First-principles data

## CaTeF6 in C2/m
HSE06 results
calculated energy band gap: 5.74 eV

## Pd2ZrPb3 in Fmm2
PET-OMAD-S (machine-learned potential) results
volume per atom: 21.7 A^3/atom

## HgN4H8Cl2 in C2/m, in the ZnN4H8Cl2 lattice
HSE06 results
⟨dNN⟩: 1.289 Å
mean Hg-site bond distance (CN = 4): 2.390 Å

## BaNb5O8 in P4/m
LDA results
remark: doubtful: it includes the strain energy of another functional's geometry
ΔEf: -2.85 eV per atom